First-principles data

HSE06 predicts that substitutional tungsten on the gallium site (W_Ga) in wurtzite gallium(III) nitride [P63mc, no. 186] (charge +2, spin 1/2, about Cs symmetry, nucleus: Ga with 4 N at 1.92 to 2.00 Å, 3.27 Å from the atom with the most spin, mean of 2 alike) has a ⁶⁹Ga quadrupole coupling constant of 24.6 MHz, an electric field gradient asymmetry parameter of 0.28, a local spin population from Voronoi analysis of 0.015 electrons, a s-orbital spin population in the atom's PAW sphere of 0.006 electrons, a p-orbital spin population in the atom's PAW sphere of 0.010 electrons and an atomic d spin population ρd (PAW sphere) of 0.001 electrons.